First-principles data

WO2(CH3)Cl + Al(CH3)3 → WO2(CH3)2 + Al(CH3)2Cl (gas-phase ligand exchange); transition-state theory with Eckart tunneling on ωB97M-V//ωB97X-D3(BJ) (remark: not checked against measurements; overstated, as the saddle lies below the reactants; the pair may be trapped as a complex); log10 of the high-pressure-limit rate constant (cm³ molecule⁻¹ s⁻¹) at 100 °C: -9.6; log10 of the high-pressure-limit rate constant (cm³ molecule⁻¹ s⁻¹) at 200 °C: -10.4; log10 of the high-pressure-limit rate constant (cm³ molecule⁻¹ s⁻¹) at 300 °C: -11.3; log10 of the high-pressure-limit rate constant (cm³ molecule⁻¹ s⁻¹) at 400 °C: -11.9